Computed values

step MoCl5* + SiH3* → MoCl4* + SiH3Cl* on the Mo/Si-terminated (110) facet of tetragonal MoSi2
functional: rev-vdW-DF2
remark: this method puts whole depositions too far uphill
surface reaction energy ΔE, each adsorbate in its own cell: -0.42 eV

Ir(hfac)(CO)2* → Ir(CF3C(O)CC(CF3)O)(CO)2* + H* step on an iridium(111) surface precovered with 5.6 NH per nm², 1.61 nm² cell, hfac: hexafluoroacetylacetonate
functional: harmonic transition-state theory on RPBE//rev-vdW-DF2
remark: the layer has a lower arrangement that the search missed; the barrier may be too high, as the path starts above the reactants' lowest state; counts from the reactant's rearranged layer; the top may be too high, as its layer is in a higher form than the reactant's; the search may have missed a lower arrangement of the layer; may be too fast, as any rise to the separated fragments isn't counted
log10 of the unblocked reaction probability per gas-surface encounter at 300 °C (no blocking by the layer): -25.3

Mg_3 cluster on β-Si3N4(10-10) with 4.5 NH2 and 4.5 NH groups per nm², most favorable adsorption geometry found, cluster unreacted with the surface
functional: rev-vdW-DF2
remark: the same calculation in r2SCAN+rVV10 missed its lab check; the flat form isn't level
binding energy per atom relative to isolated adatoms (positive = bound): 0.26 eV
reaction energy for cluster(N) → cluster(N−1) + isolated adatom, all adsorbed: 0.61 eV
energy per atom relative to the bulk metal: 0.84 eV
average binding energy per atom of the supported cluster, free-atom reference (positive = bound): 0.53 eV

unsupported 8-cation-layer HfO2 (112) slab cleaved from the tetragonal P42/nmc phase, indexed using lattice constants 3.6 × 3.6 × 5.2 Å, O-to-N exchange, 1 × (3 O out, 2 N in) per face per lateral cell of 36 Å²
functional: r2SCAN+rVV10
remark: not checked against measurements; it may have no barrier to the lower form; only metastable
diagonal component of the surface stress tensor along the 5.04 Å cell edge (tension positive): -4.28 N/m
surface stress ⊥ 5.04 Å cell edge (+ tensile, − compressive): 5.25 N/m
unsigned shear surface stress along the cell's 5.04 Å side: 0.27 N/m

amorphous In-Zn oxide (In:Zn = 2:1), O atom (bonded to 3 In and 1 Zn; 3.51 Å from the defect) at an O vacancy holding two H (charge 0; as two H on metals; the missing O was bonded to 4 In; nearest metals In at 1.9 Å, In at 2.1 Å, In at 2.4 Å, In at 2.6 Å and In at 3.4 Å)
functional: HSE06 on r2SCAN geometries
remark: such values missed their lab check; a learned potential made the glass
nuclear quadrupole coupling constant C_Q of ¹⁷O: -2.49 MHz

H-covered Si(001)-2×1, strained by +1.5% in its plane, neutral Te atom on Si's site, 2.44 nm² cell
functional: RPBE//r2SCAN+rVV10
remark: r2SCAN+rVV10 missed its lab check
layer-9-to-top-layer segregation energy, negative values favour segregation: -0.79 eV
segregation energy from the ninth to the second atomic layer, negative if favourable: -0.46 eV
segregation energy from the ninth to the third atomic layer (between the dimer rows), negative if favourable: -0.15 eV
energy of the atom in the fourth layer between the dimer rows relative to the ninth layer: -0.13 eV
segregation energy from layer 9 to layer 4 (beneath a dimer row), negative if favorable: 0.27 eV
E(layer 6) − E(layer 9): 0.00 eV

P42/nmc-phase Hf0.25Zr0.75O2 whose cation sites are 6.25% Gd and whose O sites are 1.56% vacant, the vacancies compensating the dopant, no applied stress, one SQS realization with cell contents Zr23Hf7Gd2O63
functional: LDA
remark: the same calculation in r2SCAN+rVV10 missed its lab check
average low-frequency dielectric constant at constant strain: 41.0
smallest principal value of εr^S (static): 26.0
middle principal static relative permittivity at fixed strain: 45.7
greatest principal value of the static relative permittivity tensor at zero strain change: 51.2

gaseous ReI4, name: rhenium tetraiodide
functional: binary-encounter-Bethe (BEB) theory on G0W0 levels//ωB97X-D3(BJ)
remark: not checked against measurements
8 eV total electron ionisation (EI) cross-section: 0.0292 Å²
10 eV total electron ionisation (EI) cross-section: 0.920 Å²
12 eV total electron ionisation (EI) cross-section: 3.75 Å²
15 eV total electron ionisation (EI) cross-section: 9.48 Å²
20 eV total electron ionisation (EI) cross-section: 16.6 Å²
30 eV total electron ionisation (EI) cross-section: 24.5 Å²

amorphous In-Ga-O with In:Ga = 1:5, Ga atom (neighbours O at 1.86, 1.89 and 1.92 Å; H at 1.56 Å; nearest metal In at 3.12 Å; 1.56 Å from the defect) at an O vacancy holding one H (charge +1; as H on metal; the missing O was bonded to 1 In and 2 Ga; nearest metals Ga at 1.8 Å, In at 2.3 Å, Ga at 3.0 Å, Ga at 3.6 Å and Ga at 3.7 Å)
functional: r2SCAN
remark: not checked against measurements; a learned potential made the glass; includes a lasting rearrangement of the glass; without the cell's charged background, about 0.2 eV higher per unit of positive charge; with the core hole its sign may differ
initial-state Ga 1s core-level shift (CLS) from the mean Ga binding energy in the defect-free film: 0.16 eV
defect-induced initial-state shift in the Ga 1s binding energy of the same atom: -0.05 eV

isolated Co adatom on Ta(110) whose top layer contains Mn at a fraction of 1/4
functional: transition-state theory on r2SCAN+rVV10 with PBEsol's prefactor
remark: not checked against measurements; the adatom is partly embedded, or the surface buckles under it; functionals disagree on its spin; the clean slab's structure differs between functionals; the added element's arrangement is assumed
single-path hopping rate in the most favorable direction at 25 °C: 0.034 s⁻¹
single-path hopping rate in the most favorable direction at 100 °C: 24 s⁻¹
single-path hopping rate in the most favorable direction at 250 °C: 44000 s⁻¹
single-path hopping rate in the most favorable direction at 400 °C: 2.8e+06 s⁻¹

Zn diffusion along the coincidence interface of Ru(0001) with Si-terminated 3C-SiC(111), matched at 4:3 surface cells, rotated by 30°, SiC strained by 1.4% and 1.4%
functional: r2SCAN
remark: this method missed its lab check; an idealized interface
Ea along [2-1-10], with any defect formation energy included: 3.64 eV
Ea along [01-10], with any defect formation energy included: 3.64 eV
activation energy difference relative to bulk diffusion, along the easiest direction: -1.07 eV
lowest grain-boundary diffusion activation energy relative to bulk, including the segregation energy: -1.80 eV

amorphous oxide with a metal composition of In:Ga:Zn = 1:4:1, O atom (bonded to 1 In, 1 Ga and 1 Zn; 2.74 Å from the defect) at an O vacancy holding one H (charge +1; as H on metal; the missing O was bonded to 1 In, 1 Ga and 1 Zn; nearest metals Ga at 1.9 Å, In at 2.1 Å, Zn at 2.2 Å, Ga at 3.5 Å and Zn at 3.6 Å)
functional: LAK on r2SCAN geometries
remark: such values missed their lab check; a learned potential made the glass
nuclear quadrupole coupling constant C_Q of ¹⁷O: 4.48 MHz